Relaxed structures from a DFT study of Fe on Al's site at the Al core of the 30° Shockley partial in AlAs (F-43m)

They can include metastable forms and reference structures, such as a clean host or a free molecule. Learned potentials proposed many of the starting structures, and made any amorphous part.

The defect in the perfect supercell (Al287As288Fe, charge +1, net moment 4 μB), relaxed in r2SCAN:
576
Lattice="20.8685 -19.675 0 20.8685 19.675 0 0 0 16.0646" pbc="T T T"
As 20.869 -17.215 0.001
Al 23.188 -16.396 0.001
As 16.231 -13.937 0.001
As 23.186 -13.937 0.001
Al 18.55 -13.117 0.001
Al 25.505 -13.118 0.001
As 11.593 -10.658 0
As 18.549 -10.657 0.001
As 25.504 -10.658 0.001
Al 13.912 -9.838 0.001
Al 20.868 -9.837 0.001
Al 27.822 -9.839 0.002
As 13.912 -7.378 0
As 20.868 -7.378 0.001
As 27.824 -7.38 0.001
Al 9.274 -6.56 0.001
Al 16.231 -6.559 0.001
Al 23.187 -6.558 0.001
Al 30.144 -6.561 0.002
As 9.275 -4.099 0
As 16.231 -4.098 0
As 23.186 -4.099 0.001
As 30.142 -4.101 0
As 37.101 -4.097 0.002
Al 4.638 -3.28 0.001
Al 11.593 -3.28 0.001
Al 18.549 -3.279 0.001
Al 25.504 -3.28 0.001
Al 32.461 -3.291 0.004
As 4.637 -0.82 0
As 11.593 -0.819 0
As 18.549 -0.818 0.001
As 25.505 -0.82 0.001
As 39.42 -0.818 0.001
Al 0.002 0.001 0.001
Al 6.956 -0.001 0.001
Al 13.911 0 0.001
Al 20.868 0.001 0.001
Al 27.823 -0.001 0.001
Al 34.782 -0.003 0.002
As 6.955 2.459 0.001
As 13.912 2.461 0
As 20.868 2.46 0.001
As 27.824 2.458 0.001
As 34.781 2.458 0
Al 9.273 3.278 0.001
Al 16.23 3.28 0
Al 23.186 3.279 0.001
Al 30.142 3.276 0.001
Al 37.101 3.278 0.001
As 9.273 5.739 0.001
As 16.23 5.742 0
As 23.186 5.739 0.001
As 30.143 5.736 0
Al 11.591 6.557 0.001
Al 18.55 6.559 0.001
Al 25.505 6.558 0.001
Al 32.462 6.556 0.001
As 11.591 9.021 0.002
As 18.549 9.019 0
As 25.505 9.017 0.001
Al 20.869 9.838 0
Al 27.824 9.836 0.001
As 20.868 12.298 0
As 27.824 12.296 0
Al 23.188 13.117 0
As 23.187 15.576 0
Al 18.553 16.398 0.001
Al 19.71 -16.395 2.009
As 19.709 -13.936 2.009
As 26.664 -13.937 2.009
Al 15.072 -13.117 2.009
Al 22.028 -13.117 2.009
As 15.072 -10.657 2.009
As 22.027 -10.657 2.009
As 28.982 -10.658 2.01
Al 10.434 -9.839 2.009
Al 17.39 -9.837 2.009
Al 24.345 -9.838 2.01
As 10.434 -7.379 2.008
As 17.39 -7.377 2.009
As 24.346 -7.379 2.009
As 31.302 -7.379 2.01
Al 12.752 -6.559 2.009
Al 19.709 -6.558 2.009
Al 26.664 -6.559 2.01
Al 33.618 -6.559 2.011
As 5.797 -4.1 2.008
As 12.753 -4.099 2.008
As 19.708 -4.098 2.009
As 26.665 -4.1 2.009
As 33.624 -4.099 2.011
Al 8.115 -3.281 2.009
Al 15.071 -3.279 2.009
Al 22.027 -3.279 2.009
Al 28.982 -3.281 2.01
Al 35.942 -3.278 2.01
As 1.16 -0.819 2.009
As 8.115 -0.82 2.009
As 15.071 -0.818 2.008
As 22.027 -0.819 2.009
As 28.983 -0.822 2.008
As 35.942 -0.819 2.01
Al 3.478 0 2.009
Al 10.433 -0.001 2.009
Al 17.39 0.001 2.009
Al 24.345 0 2.009
Al 31.302 -0.006 2.009
Al 38.261 0.001 2.009
As 3.478 2.459 2.009
As 10.433 2.459 2.009
As 17.389 2.462 2.008
As 24.346 2.459 2.009
As 31.304 2.456 2.007
As 38.259 2.46 2.009
Al 5.796 3.278 2.009
Al 12.751 3.278 2.009
Al 19.709 3.28 2.009
Al 26.664 3.278 2.009
Al 33.622 3.277 2.009
As 12.751 5.74 2.009
As 19.708 5.74 2.009
As 26.665 5.738 2.009
As 33.622 5.737 2.008
Al 8.113 6.556 2.01
Al 15.068 6.56 2.006
Al 22.027 6.559 2.009
Al 28.983 6.556 2.009
As 15.069 9.024 2.007
As 22.027 9.018 2.008
As 28.984 9.016 2.009
Al 10.43 9.836 2.012
Al 17.39 9.839 2.007
Al 24.346 9.837 2.009
As 17.389 12.299 2.008
As 24.346 12.296 2.008
Al 19.71 13.119 2.007
Al 26.665 13.115 2.009
As 19.71 15.577 2.009
Al 22.029 16.397 2.009
As 20.869 -17.215 4.017
Al 23.187 -16.396 4.017
As 16.231 -13.936 4.017
As 23.186 -13.937 4.017
Al 18.55 -13.116 4.017
Al 25.504 -13.118 4.017
As 11.594 -10.658 4.016
As 18.55 -10.656 4.017
As 25.504 -10.658 4.017
Al 13.912 -9.838 4.017
Al 20.868 -9.837 4.017
Al 27.822 -9.839 4.018
As 13.912 -7.378 4.017
As 20.868 -7.377 4.017
As 27.823 -7.379 4.018
Al 9.274 -6.56 4.017
Al 16.231 -6.558 4.017
Al 23.187 -6.558 4.017
Al 30.14 -6.559 4.019
As 9.274 -4.1 4.016
As 16.231 -4.098 4.017
As 23.187 -4.099 4.017
As 30.143 -4.1 4.017
As 37.101 -4.097 4.017
Al 4.638 -3.28 4.017
Al 11.593 -3.28 4.017
Al 18.549 -3.278 4.017
Al 25.505 -3.28 4.017
Al 32.461 -3.28 4.018
As 4.637 -0.821 4.016
As 11.593 -0.82 4.017
As 18.549 -0.818 4.017
As 25.505 -0.82 4.017
As 32.463 -0.82 4.017
As 39.419 -0.819 4.017
Al 0.001 0.001 4.017
Al 6.955 -0.001 4.017
Al 13.911 0 4.016
Al 20.868 0.001 4.017
Al 27.823 -0.001 4.017
Al 34.782 0.001 4.017
As 6.955 2.458 4.017
As 13.911 2.461 4.017
As 20.867 2.46 4.017
As 27.824 2.458 4.016
As 34.782 2.46 4.017
Al 9.273 3.277 4.017
Al 16.229 3.281 4.016
Al 23.186 3.279 4.017
Al 30.143 3.276 4.016
Al 37.1 3.28 4.017
As 9.273 5.738 4.017
As 16.229 5.743 4.016
As 23.186 5.739 4.017
As 30.144 5.736 4.016
Al 11.591 6.557 4.018
Al 18.549 6.56 4.016
Al 25.505 6.558 4.017
Al 32.462 6.557 4.017
As 11.592 9.017 4.018
As 18.548 9.02 4.016
As 25.505 9.017 4.017
Al 13.909 9.838 4.018
Al 20.868 9.838 4.016
Al 27.824 9.835 4.017
As 13.912 12.297 4.019
As 20.867 12.298 4.016
As 27.824 12.295 4.016
Al 16.231 13.118 4.017
Al 23.187 13.117 4.016
As 23.187 15.576 4.016
Al 18.551 16.397 4.017
Al 19.71 -16.395 6.025
As 19.709 -13.936 6.025
As 26.664 -13.937 6.025
Al 15.072 -13.116 6.025
Al 22.028 -13.116 6.025
As 15.072 -10.656 6.025
As 22.027 -10.657 6.025
As 28.982 -10.658 6.025
Al 10.434 -9.839 6.025
Al 17.39 -9.837 6.025
Al 24.345 -9.838 6.025
As 10.434 -7.379 6.025
As 17.39 -7.377 6.025
As 24.346 -7.378 6.025
As 31.301 -7.379 6.026
Al 12.752 -6.559 6.025
Al 19.709 -6.557 6.025
Al 26.663 -6.559 6.025
Al 33.618 -6.557 6.025
As 5.796 -4.1 6.024
As 12.753 -4.099 6.025
As 19.709 -4.098 6.025
As 26.665 -4.1 6.025
As 33.622 -4.098 6.025
Al 8.115 -3.281 6.025
Al 15.071 -3.279 6.025
Al 22.027 -3.279 6.025
Al 28.982 -3.28 6.025
Al 35.941 -3.278 6.024
As 1.16 -0.819 6.024
As 8.115 -0.821 6.025
As 15.071 -0.818 6.025
As 22.027 -0.819 6.025
As 28.984 -0.821 6.025
As 35.941 -0.819 6.024
Al 3.478 0 6.025
Al 10.433 -0.001 6.025
Al 17.389 0.002 6.025
Al 24.346 0 6.025
Al 31.302 -0.001 6.024
Al 38.26 0.001 6.024
As 3.478 2.459 6.025
As 10.433 2.459 6.025
As 17.389 2.463 6.025
As 24.346 2.459 6.025
As 31.303 2.458 6.025
As 38.26 2.461 6.025
Al 5.796 3.278 6.025
Al 12.751 3.278 6.025
Al 19.708 3.281 6.025
Al 26.664 3.278 6.025
Al 33.622 3.279 6.025
As 12.751 5.739 6.025
As 19.707 5.741 6.025
As 26.665 5.737 6.025
As 33.622 5.739 6.025
Al 8.113 6.557 6.025
Al 15.069 6.559 6.025
Al 22.027 6.559 6.025
Al 28.984 6.555 6.025
As 15.071 9.019 6.025
As 22.026 9.018 6.024
As 28.984 9.015 6.025
Al 10.431 9.836 6.025
Al 17.389 9.839 6.025
Al 24.346 9.837 6.025
As 17.39 12.298 6.024
As 24.345 12.296 6.024
Al 19.709 13.118 6.024
Al 26.664 13.115 6.025
As 19.71 15.577 6.024
Al 22.029 16.397 6.024
As 20.869 -17.215 8.033
Al 23.187 -16.396 8.033
As 16.231 -13.935 8.033
As 23.186 -13.936 8.033
Al 18.55 -13.116 8.033
Al 25.505 -13.117 8.033
As 11.594 -10.658 8.033
As 18.55 -10.656 8.033
As 25.505 -10.658 8.033
Al 13.912 -9.838 8.033
Al 20.868 -9.837 8.033
Al 27.822 -9.839 8.033
As 13.912 -7.378 8.033
As 20.869 -7.377 8.033
As 27.824 -7.379 8.033
Al 9.274 -6.56 8.033
Al 16.231 -6.558 8.033
Al 23.187 -6.558 8.034
Al 30.141 -6.559 8.032
As 9.274 -4.1 8.033
As 16.231 -4.098 8.033
As 23.187 -4.099 8.033
As 30.143 -4.1 8.033
As 37.101 -4.097 8.032
Al 4.638 -3.28 8.033
Al 11.593 -3.28 8.033
Al 18.549 -3.278 8.033
Al 25.505 -3.279 8.033
Al 32.461 -3.279 8.031
As 4.637 -0.82 8.033
As 11.593 -0.82 8.033
As 18.549 -0.818 8.033
As 25.506 -0.82 8.033
As 32.463 -0.82 8.032
As 39.419 -0.818 8.032
Al 0.001 0.001 8.033
Al 6.956 -0.001 8.033
Al 13.911 0 8.033
Al 20.868 0.001 8.033
Al 27.823 -0.001 8.033
Al 34.782 0.001 8.032
As 6.955 2.459 8.033
As 13.911 2.461 8.033
As 20.868 2.461 8.033
As 27.824 2.458 8.033
As 34.782 2.46 8.032
Al 9.273 3.278 8.033
Al 16.229 3.281 8.034
Al 23.186 3.279 8.033
Al 30.143 3.276 8.033
Al 37.1 3.28 8.032
As 9.273 5.738 8.033
As 16.229 5.743 8.034
As 23.186 5.739 8.032
As 30.144 5.736 8.033
Al 11.591 6.557 8.032
Al 18.549 6.56 8.033
Al 25.505 6.558 8.033
Al 32.462 6.557 8.033
As 11.592 9.017 8.033
As 18.548 9.02 8.033
As 25.505 9.017 8.032
Al 13.909 9.838 8.033
Al 20.868 9.839 8.033
Al 27.824 9.836 8.033
As 13.913 12.298 8.032
As 20.867 12.298 8.033
As 27.824 12.295 8.032
Al 16.231 13.119 8.032
Al 23.187 13.117 8.033
As 23.187 15.576 8.032
Al 18.552 16.398 8.032
Al 19.71 -16.395 10.041
As 19.709 -13.935 10.041
As 26.664 -13.937 10.041
Al 15.072 -13.117 10.041
Al 22.028 -13.116 10.041
As 15.072 -10.657 10.041
As 22.027 -10.657 10.041
As 28.982 -10.658 10.041
Al 10.434 -9.839 10.041
Al 17.39 -9.837 10.041
Al 24.346 -9.838 10.041
As 10.434 -7.379 10.041
As 17.39 -7.377 10.041
As 24.347 -7.378 10.042
As 31.302 -7.379 10.041
Al 12.752 -6.559 10.041
Al 19.709 -6.557 10.041
Al 26.665 -6.558 10.04
Al 33.618 -6.558 10.039
As 5.797 -4.1 10.04
As 12.753 -4.098 10.041
As 19.709 -4.098 10.041
As 26.665 -4.099 10.042
As 33.624 -4.098 10.038
Al 8.115 -3.28 10.041
Al 15.071 -3.279 10.041
Al 22.027 -3.279 10.041
Al 28.982 -3.281 10.04
Al 35.942 -3.277 10.039
As 1.16 -0.819 10.04
As 8.115 -0.82 10.041
As 15.071 -0.818 10.041
As 22.027 -0.819 10.041
As 28.984 -0.821 10.042
As 35.942 -0.818 10.04
Al 3.479 0 10.04
Al 10.433 -0.001 10.041
Al 17.39 0.001 10.041
Al 24.346 0 10.041
Al 31.302 -0.005 10.04
Al 38.261 0.002 10.04
As 3.478 2.459 10.041
As 10.433 2.46 10.041
As 17.39 2.462 10.041
As 24.346 2.459 10.041
As 31.304 2.456 10.042
As 38.26 2.461 10.04
Al 5.796 3.278 10.041
Al 12.751 3.279 10.041
Al 19.709 3.28 10.041
Al 26.664 3.278 10.041
Al 33.622 3.278 10.04
As 12.751 5.741 10.041
As 19.709 5.74 10.041
As 26.665 5.738 10.041
As 33.622 5.738 10.041
Al 8.113 6.557 10.04
Al 15.068 6.56 10.044
Al 22.028 6.559 10.041
Al 28.983 6.556 10.041
As 15.069 9.025 10.043
As 22.027 9.018 10.04
As 28.984 9.016 10.041
Al 10.431 9.836 10.039
Al 17.39 9.839 10.042
Al 24.346 9.837 10.041
As 17.389 12.299 10.04
As 24.346 12.297 10.04
Al 19.71 13.119 10.042
Al 26.665 13.116 10.041
As 19.71 15.578 10.04
Al 22.03 16.397 10.04
As 20.869 -17.215 12.049
Al 23.188 -16.396 12.049
As 16.231 -13.936 12.049
As 23.187 -13.936 12.049
Al 18.55 -13.117 12.049
Al 25.505 -13.117 12.049
As 11.593 -10.658 12.049
As 18.549 -10.657 12.049
As 25.505 -10.658 12.049
Al 13.912 -9.838 12.049
Al 20.868 -9.837 12.049
Al 27.823 -9.839 12.048
As 13.912 -7.378 12.049
As 20.868 -7.378 12.049
Al 9.274 -6.56 12.049
Al 16.231 -6.558 12.049
Al 23.187 -6.558 12.049
Al 30.145 -6.561 12.049
As 9.275 -4.099 12.049
As 16.231 -4.098 12.049
As 23.186 -4.099 12.049
As 37.102 -4.096 12.046
Al 4.638 -3.279 12.049
Al 11.593 -3.28 12.049
Al 18.549 -3.278 12.049
Al 25.504 -3.279 12.049
Al 32.461 -3.289 12.046
As 4.638 -0.82 12.049
As 11.593 -0.819 12.049
As 18.549 -0.818 12.049
As 25.505 -0.82 12.049
As 39.42 -0.818 12.048
Al 0.003 0.001 12.049
Al 6.956 -0.001 12.049
Al 13.911 0 12.049
Al 20.868 0.001 12.049
Al 27.823 -0.001 12.049
Al 34.782 -0.002 12.047
As 6.956 2.459 12.049
As 13.912 2.461 12.049
As 20.868 2.46 12.049
As 27.824 2.458 12.049
As 34.781 2.459 12.049
Al 9.274 3.278 12.049
Al 16.23 3.28 12.049
Al 23.187 3.279 12.049
Al 30.142 3.276 12.049
Al 37.101 3.279 12.048
As 9.273 5.739 12.049
As 16.23 5.742 12.049
As 23.186 5.739 12.049
As 30.143 5.737 12.049
Al 11.591 6.558 12.049
Al 18.55 6.559 12.049
Al 25.505 6.558 12.049
Al 32.462 6.556 12.049
As 11.591 9.021 12.049
As 18.55 9.019 12.049
As 25.505 9.017 12.049
Al 20.869 9.838 12.049
Al 27.824 9.836 12.049
As 20.868 12.298 12.049
As 27.824 12.296 12.049
Al 23.188 13.117 12.049
As 23.188 15.576 12.048
Al 18.554 16.398 12.048
As 27.825 -7.379 12.05
As 30.143 -4.101 12.05
As 32.464 -0.824 12.051
Al 13.906 9.842 12.054
As 13.901 12.314 12.064
Al 16.231 13.12 12.051
Al 19.71 -16.396 14.057
As 19.709 -13.936 14.057
As 26.665 -13.936 14.057
Al 15.072 -13.118 14.057
Al 22.028 -13.117 14.057
As 15.072 -10.657 14.057
As 22.027 -10.657 14.057
As 28.982 -10.656 14.058
Al 10.433 -9.839 14.057
Al 17.39 -9.838 14.057
Al 24.346 -9.838 14.058
As 10.434 -7.379 14.057
As 17.39 -7.377 14.057
As 24.346 -7.379 14.057
As 31.324 -7.369 14.059
Al 12.752 -6.559 14.057
Al 19.709 -6.558 14.057
Al 26.664 -6.559 14.058
Fe 33.621 -6.559 14.057
As 5.797 -4.099 14.057
As 12.753 -4.098 14.057
As 19.709 -4.098 14.057
As 26.664 -4.1 14.057
As 33.627 -4.118 14.056
Al 8.115 -3.28 14.057
Al 15.071 -3.279 14.057
Al 22.027 -3.279 14.057
Al 28.981 -3.28 14.057
Al 35.946 -3.283 14.057
As 1.16 -0.819 14.057
As 8.115 -0.82 14.057
As 15.071 -0.818 14.057
As 22.027 -0.819 14.057
As 28.983 -0.821 14.057
As 35.941 -0.819 14.057
Al 3.479 0 14.057
Al 10.433 -0.001 14.057
Al 17.39 0.001 14.057
Al 24.345 0 14.057
Al 31.301 -0.005 14.057
Al 38.263 -0.001 14.057
As 3.478 2.46 14.057
As 10.434 2.46 14.057
As 17.39 2.462 14.057
As 24.346 2.459 14.057
As 31.303 2.456 14.057
As 38.259 2.459 14.057
Al 5.797 3.278 14.057
Al 12.752 3.279 14.057
Al 19.709 3.28 14.057
Al 26.664 3.278 14.057
Al 33.621 3.277 14.057
As 12.752 5.742 14.057
As 19.709 5.74 14.057
As 26.664 5.738 14.057
As 33.621 5.737 14.057
Al 8.115 6.556 14.057
Al 15.07 6.56 14.057
Al 22.028 6.559 14.057
Al 28.983 6.556 14.057
As 15.071 9.024 14.057
As 22.027 9.018 14.057
As 28.984 9.016 14.057
Al 10.433 9.838 14.058
Al 17.392 9.839 14.057
Al 24.346 9.837 14.057
As 17.39 12.299 14.057
As 24.346 12.297 14.057
Al 19.71 13.118 14.057
Al 26.665 13.116 14.057
As 19.71 15.577 14.056
Al 22.03 16.397 14.057
As 32.464 -0.825 16.063
Al 13.906 9.841 16.062
As 13.9 12.312 16.05
Al 16.23 13.119 16.062
